First-principles data

a stack of HfO2 on Ga-terminated GaAs(001) (interface 1, the upper cation-terminated (001) face of GaAs against HfO2) was studied in HSE06 (remark: one small model of the interface; this method missed its lab check), where its valence band offset (VBM of GaAs less that of amorphous HfO2) equals 2.18 eV and its conduction band offset (CBM of amorphous HfO2 less that of GaAs) equals 2.12 eV.

a stack of amorphous Al2O3 on amorphous In3GaZn2O8 (interface 1) was studied in HSE06 (remark: one small model of the interface; this method missed its lab check), where its valence band offset (VBM of amorphous In3GaZn2O8 less that of amorphous Al2O3) equals -0.17 eV and its conduction band offset (CBM of amorphous Al2O3 less that of amorphous In3GaZn2O8) equals 3.35 eV.

a stack of pseudomorphic Ge on Si0.25Ge0.75(001) (the stack's interface 1) was studied in HISS (remark: the same calculation in HSE06 missed its lab check), where its valence band offset (VBM of Ge less that of Si0.25Ge0.75) equals 0.24 eV.

a stack of SiO2 on Si3N4 (model 2) (interface 2) was studied in TASK (remark: one small model of the interface; the same calculation in HSE06 missed its lab check), where its valence band offset (VBM of amorphous Si3N4 less that of amorphous SiO2) equals 2.60 eV and its conduction band offset (CBM of amorphous SiO2 less that of amorphous Si3N4) equals 1.39 eV.

a stack of Al-doped HfO2/SiO2 on Si(001) (interface 2, the first interface of SiO2 with HfO2) was studied in r²SCAN (remark: one small model of the interface; the same calculation in HSE06 missed its lab check), where its valence band offset (VBM of amorphous SiO2 less that of amorphous HfO2) equals -0.30 eV and its conduction band offset (CBM of amorphous HfO2 less that of amorphous SiO2) equals -1.62 eV.

Within HSE06, the Ge(001)/Al2O3 interface structure (interface 1, the upper (001) face of Ge against Al2O3) (remark: one small model of the interface; this method missed its lab check) is found to have a valence band offset (VBM of Ge less that of amorphous Al2O3) of 2.28 eV and a conduction band offset (CBM of amorphous Al2O3 less that of Ge) of 2.49 eV.

Within HISS, a stack of ZrO2/SiO2 on Si(001) (interface 1, the upper (001) face of Si against SiO2) (remark: one small model of the interface; the same calculation in HSE06 missed its lab check) is found to have a valence band offset (VBM of Si less that of amorphous SiO2) of 4.45 eV and a conduction band offset (CBM of amorphous SiO2 less that of Si) of 2.68 eV.

Within TASK, epitaxial In0.5Ga0.5P/GaAs(001) stack with In0.5Ga0.5P strained to the in-plane lattice constant of GaAs (the stack's interface 1) (remark: the alloy is an ordered stand-in; the same calculation in HSE06 missed its lab check) is found to have a valence band offset (VBM of GaAs less that of In0.5Ga0.5P) of 0.33 eV.

Within HISS, a stack of SiO2 on the polar faces of 4H-SiC (model 3) (interface 2, the C face, (000-1), of 4H-SiC against SiO2) (remark: one small model of the interface; the same calculation in HSE06 missed its lab check) is found to have a valence band offset (VBM of 4H-SiC less that of amorphous SiO2) of 2.99 eV and a conduction band offset (CBM of amorphous SiO2 less that of 4H-SiC) of 1.87 eV.

a heterobilayer with WS2 on top of polar CuBiP2S6 (commensurate 2×2 on 1×1 cell with the polar layer strained, its dipole moment away from WS2, contact on the side without Cu) was studied in r2SCAN+rVV10 (remark: not checked against measurements), where its valence band offset (WS2's edge minus the polar layer's) equals 0.563 eV, its valence band edge of WS2 relative to the vacuum below the polar layer equals -5.566 eV, its conduction band offset (WS2's edge minus the polar layer's) equals 0.180 eV and its conduction band edge of WS2 relative to the vacuum below the polar layer equals -3.679 eV.

a stack of SiO2 on relaxed Si0.25Ge0.75(001) (interface 1) was studied in HSE06 (remark: one small model of the interface; the alloy is an ordered stand-in; this method missed its lab check), where its valence band offset (VBM of Si0.25Ge0.75 less that of amorphous SiO2) equals 4.35 eV and its conduction band offset (CBM of amorphous SiO2 less that of Si0.25Ge0.75) equals 2.29 eV.

Within r²SCAN, an amorphous HfO2 layer deposited on amorphous In3GaZn2O8 (the stack's interface 1) (remark: one small model of the interface; the same calculation in HSE06 missed its lab check) is found to have a valence band offset (VBM of amorphous In3GaZn2O8 less that of amorphous HfO2) of 0.51 eV and a conduction band offset (CBM of amorphous HfO2 less that of amorphous In3GaZn2O8) of 2.75 eV.

Within HISS, a stack of orthorhombic Hf0.5Zr0.5O2(100) on amorphous Al2O3 (interface 1) (remark: one small model of the interface; the same calculation in HSE06 missed its lab check) is found to have a valence band offset (VBM of orthorhombic Hf0.5Zr0.5O2 less that of amorphous Al2O3) of -0.33 eV and a conduction band offset (CBM of amorphous Al2O3 less that of orthorhombic Hf0.5Zr0.5O2) of 0.39 eV.

Within TASK, a stack of pseudomorphic AlAs on GaAs(001) (interface 1) (remark: the same calculation in HSE06 missed its lab check) is found to have a valence band offset (VBM of GaAs less that of AlAs) of 0.60 eV.

Within r2SCAN+rVV10, the SnSe2 monolayer supported on a polar α-In2Se3-like In2S3 monolayer (1×1 stacked on 1×1, lattice mismatch accommodated by straining the polar layer, polarized away from SnSe2 with its sixfold-coordinated side in contact) (remark: not checked against measurements) is found to have a valence band offset (SnSe2's edge minus the polar layer's) of 0.968 eV, a valence band edge of SnSe2 relative to the vacuum below the polar layer of -4.734 eV, a conduction band offset (SnSe2's edge minus the polar layer's) of 0.395 eV and a conduction band edge of SnSe2 relative to the vacuum below the polar layer of -3.615 eV.

monolayer SnS2 on a polar monolayer of α-In2Se3-type Ga2S3 (1×1 on 1×1 cells, the polar layer strained to fit, the polar layer's dipole away from SnS2, which lies on its sixfold side) was studied in HSE06 on r2SCAN+rVV10 geometries (remark: not checked against measurements), where its valence band offset (SnS2's edge minus the polar layer's) equals 0.214 eV, its valence band edge of SnS2 relative to the vacuum below the polar layer equals -5.805 eV, its conduction band offset (SnS2's edge minus the polar layer's) equals 0.061 eV and its conduction band edge of SnS2 relative to the vacuum below the polar layer equals -3.333 eV.

a stack of Si3N4 on the polar faces of GaN (interface 1: Si3N4/GaN(0001), Ga-face GaN) was studied in r²SCAN (remark: one small model of the interface; the same calculation in HSE06 missed its lab check), where its valence band offset (VBM of GaN less that of amorphous Si3N4) equals -0.59 eV and its conduction band offset (CBM of amorphous Si3N4 less that of GaN) equals 1.78 eV.

Within TASK, a stack of SiO2 on the polar faces of GaN (interface 1, the Ga face, (0001), of GaN against SiO2) (remark: one small model of the interface; the same calculation in HSE06 missed its lab check) is found to have a valence band offset (VBM of GaN less that of amorphous SiO2) of 0.92 eV and a conduction band offset (CBM of amorphous SiO2 less that of GaN) of 4.47 eV.

Within HSE06 on r2SCAN+rVV10 geometries, a heterobilayer with PtSe2 on top of polar CuInP2Se6 (PtSe2(√3×√3)/polar layer(1×1), interlayer twist 30°, polar layer strained to commensurability, its Cu-free face at the interface, its dipole away from the interface) (remark: not checked against measurements) is found to have a valence band offset (PtSe2's edge minus the polar layer's) of 0.425 eV, a valence band edge of PtSe2 relative to the vacuum below the polar layer of -5.596 eV, a conduction band offset (PtSe2's edge minus the polar layer's) of 0.254 eV and a conduction band edge of PtSe2 relative to the vacuum below the polar layer of -3.651 eV.

Within r²SCAN, a stack of HfO2 on In-terminated InP(001) (interface 1, the upper cation-terminated (001) face of InP against HfO2) (remark: one small model of the interface; the same calculation in HSE06 missed its lab check) is found to have a valence band offset (VBM of InP less that of amorphous HfO2) of 1.28 eV and a conduction band offset (CBM of amorphous HfO2 less that of InP) of 2.17 eV.

a stack of SiO2 on Si(001) (model 2) (the stack's interface 2) was studied in r²SCAN (remark: one small model of the interface; the same calculation in HSE06 missed its lab check), where its valence band offset (VBM of Si less that of amorphous SiO2) equals 3.15 eV and its conduction band offset (CBM of amorphous SiO2 less that of Si) equals 2.46 eV.

monolayer MoS2 on a polar monolayer of CuInP2Se6 (2×2 on 1×1 cells, the polar layer strained to fit, the polar layer's dipole away from MoS2, which lies on its side without the Cu) was studied in rev-vdW-DF2 with spin-orbit coupling (remark: not checked against measurements), where its valence band offset (MoS2's edge minus the polar layer's) equals -0.310 eV, its valence band edge of MoS2 relative to the vacuum below the polar layer equals -5.659 eV, its conduction band offset (MoS2's edge minus the polar layer's) equals 0.404 eV and its conduction band edge of MoS2 relative to the vacuum below the polar layer equals -3.980 eV.

Within r2SCAN+rVV10, the GaSe monolayer supported on a polar α-In2Se3-like Ga2Se3 monolayer (1×1 stacked on 1×1, lattice mismatch accommodated by straining the polar layer, polarized away from GaSe with its sixfold-coordinated side in contact) (remark: not checked against measurements) is found to have a valence band offset (GaSe's edge minus the polar layer's) of 0.329 eV, a valence band edge of GaSe relative to the vacuum below the polar layer of -4.698 eV, a conduction band offset (GaSe's edge minus the polar layer's) of 1.336 eV and a conduction band edge of GaSe relative to the vacuum below the polar layer of -2.238 eV.

Within HSE06, the Si(111)/Si3N4 interface structure (the stack's interface 1) (remark: one small model of the interface; this method missed its lab check) is found to have a valence band offset (VBM of Si less that of amorphous Si3N4) of 1.49 eV and a conduction band offset (CBM of amorphous Si3N4 less that of Si) of 1.82 eV.

an amorphous Al2O3 layer deposited on amorphous InGa3Zn2O8 (the stack's interface 2) was studied in r²SCAN (remark: one small model of the interface; the same calculation in HSE06 missed its lab check), where its valence band offset (VBM of amorphous InGa3Zn2O8 less that of amorphous Al2O3) equals -0.34 eV and its conduction band offset (CBM of amorphous Al2O3 less that of amorphous InGa3Zn2O8) equals 3.00 eV.

a stack of HfO2/SiO2 on Si0.75Ge0.25(001) strained to Si (interface 3, the second interface of SiO2 with HfO2) was studied in TASK (remark: one small model of the interface; the alloy is an ordered stand-in; the same calculation in HSE06 missed its lab check), where its valence band offset (VBM of amorphous SiO2 less that of amorphous HfO2) equals -0.67 eV and its conduction band offset (CBM of amorphous HfO2 less that of amorphous SiO2) equals -2.51 eV.

Within HSE06, a stack of amorphous Al2O3 on ZnO(11-20) (the stack's interface 1) (remark: one small model of the interface; this method missed its lab check) is found to have a valence band offset (VBM of ZnO less that of amorphous Al2O3) of -0.28 eV and a conduction band offset (CBM of amorphous Al2O3 less that of ZnO) of 3.19 eV.

a stack of amorphous Al2O3 on bixbyite In2O3(001) (interface 2) was studied in HISS (remark: one small model of the interface; the same calculation in HSE06 missed its lab check), where its valence band offset (VBM of bixbyite In2O3 less that of amorphous Al2O3) equals -0.40 eV and its conduction band offset (CBM of amorphous Al2O3 less that of bixbyite In2O3) equals 3.36 eV.

the HfSe2 monolayer supported on a polar α-In2Se3-like In2S3 monolayer (1×1-on-1×1 heterostructure, misfit strain in the polar layer, its tetrahedral side in contact, its dipole directed toward HfSe2) was studied in optB86b-vdW (remark: not checked against measurements), where its valence band offset (HfSe2's edge minus the polar layer's) equals -0.228 eV, its valence band edge of HfSe2 relative to the vacuum below the polar layer equals -7.120 eV, its conduction band offset (HfSe2's edge minus the polar layer's) equals -0.922 eV and its conduction band edge of HfSe2 relative to the vacuum below the polar layer equals -6.640 eV.

the Si(001)/HfO2 interface structure (interface 2, the lower (001) face of Si against HfO2) was studied in HISS (remark: one small model of the interface; the same calculation in HSE06 missed its lab check), where its valence band offset (VBM of Si less that of amorphous HfO2) equals 3.23 eV and its conduction band offset (CBM of amorphous HfO2 less that of Si) equals 1.72 eV.

Within r²SCAN, a stack of monoclinic ZrO2(001) on amorphous SiO2 (the stack's interface 1) (remark: one small model of the interface; the same calculation in HSE06 missed its lab check) is found to have a valence band offset (VBM of monoclinic ZrO2 less that of amorphous SiO2) of 0.39 eV and a conduction band offset (CBM of amorphous SiO2 less that of monoclinic ZrO2) of 1.82 eV.

the WS2 monolayer supported on a polar α-In2Se3-like Al2Se3 monolayer (2×2 on √3×√3 R30°, polar layer lattice-matched by strain and polarized away from WS2, contact on its octahedral side) was studied in r2SCAN+rVV10 (remark: not checked against measurements), where its valence band offset (WS2's edge minus the polar layer's) equals 0.773 eV, its valence band edge of WS2 relative to the vacuum below the polar layer equals -3.866 eV, its conduction band offset (WS2's edge minus the polar layer's) equals 0.866 eV and its conduction band edge of WS2 relative to the vacuum below the polar layer equals -1.934 eV.